Simulation summary

Crystal; Theory; Remark; Migration barrier of the pair of substitutional Mg and a vacancy on Rh sites (along [-111]) [eV]; Migration barrier of the pair of substitutional Mg and a vacancy on Rh sites (along [1-45]) [eV]; Migration barrier of the Mg interstitial or interstitialcy (along [-111]) [eV]; Migration barrier of the Mg interstitial or interstitialcy (along [1-45]) [eV]
Mg GB diffusion in fcc Rh (along the Σ7 (321)[1̄11] symmetric tilt GB); RPBE; the same calculation in r2SCAN missed its lab check; 1.17; 1.46; 1.46; 1.46